DFT results

1. FeMo3O6 (Pc): r2SCAN+U magnetic moment 0.2 Bohr magnetons per atom
2. tetragonal Nb₂CeSb₄ (#123): r2SCAN+rVV10 density 7.51 g/cm3, energy relative to the most stable decomposition products 273 meV atom⁻¹, cohesion energy 4.52 eV atom⁻¹, density of states at the Fermi level 0.65 per eV per atom
3. triclinic VRuTi₈Na₂O₂₂ (#1): r2SCAN+U volume per atom 11 Å³/atom
4. orthorhombic Pd₃Si (#62): revTPSS density 10.18 g/cm3, density of states at the Fermi level 0.19 per eV per atom [experimental value: density 10.12 g/cm³ (cementite (D011), calculated from X-ray cell)]